## the gas-phase dissociation InMe(iPr) → InMe + iPr
PBE0-D3(BJ)//ωB97X-D3(BJ) results
remark: not checked against measurements
bond dissociation energy at 0 K: 0.69 eV

## gas-phase dissociation SiH2(PMe3) → SiH2 + PMe3
ωB97M-V//ωB97X-D3(BJ) results
remark: not checked against measurements
bond dissociation energy at 0 K: 1.58 eV